First-principles data

near-interfacial O_i defect in an a-HfO₂/a-Al₂O₃ stack, 0.9 Å into the amorphous HfO2 from interface 1, bonded to 1 Hf + 1 O at charge +2, bonded to 2 Al + 1 Hf at charge -2 / hybrid DFT (HSE06) (remark: one site in one model; this method missed its lab check) / isotropic O-17 hyperfine coupling of the atom with the most spin (charge state +2): -42.9 MHz
interstitial O near the interface of SiO2 on the polar faces of GaN, 0.2 Å into the GaN from interface 1, the Ga face, (0001), of GaN against SiO2, bonded to 2 Ga + 1 N at charge +2, bonded to 3 Ga at charge -2 / hybrid DFT (HSE06) (remark: one site in one model; this method missed its lab check) / isotropic O-17 hyperfine coupling of the atom with the most spin (charge state -1): -32.7 MHz